DFT results

## GaAlN2 (space group R3m)
PET-OMAD-S (machine-learned potential) results
elastic modulus C44: 36.16 GPa

## Al3Se2S (space group Cm)
PBE+D3(BJ) results
calculated VBM–CBM gap: 1.2 eV

## Ti2CrS2Se4 (space group P3m1)
LDA results
remark: doubtful: it includes the strain energy of another functional's geometry
heat of formation: -1.0 eV atom⁻¹

## Sn3Ge5 (space group Pm), +1% isotropic strain within the (001) plane
PBE results
density of states within about 0.2 eV of the Fermi energy: 0.113 states/eV per atom